We ran r²SCAN on HSE06 geometries on the complex formed by hydrogen in an interstitial position and hafnium incorporated on the aluminum sublattice (H(i)–Hf(Al)) in 2H-AlN (charge -1, spin 1/2, about C1 symmetry, nucleus: Al with 4 N at 1.87 to 1.90 Å, 5.38 Å from the atom with the most spin) (remark: the isotropic part lacks core polarization) and found that its isotropic component of the aluminum-27 hyperfine interaction is 33.5 MHz and its ²⁷Al anisotropic hyperfine constant b (A∥ = a + 2b) is 1.28 MHz.